Formula & Space group & System & Theory & Remark & C$_{Q}$(⁶³Cu) [MHz] & Quadrupole asymmetry parameter \\
\hline
quartz (SiO$_{2}$) & P3$_{2}$21 & pair made of a Ga-on-Si substitution and a Cu interstitial ($\mathrm{Ga_{Si}}$–$\mathrm{Cu_{i}}$), charge +1, spin 1/2, about C1 symmetry, nucleus: Cu with 4 O at 1.85 to 2.37 Å, part of the defect and with the most spin & HSE06 & not checked against measurements & 75.9 & 0.59 \\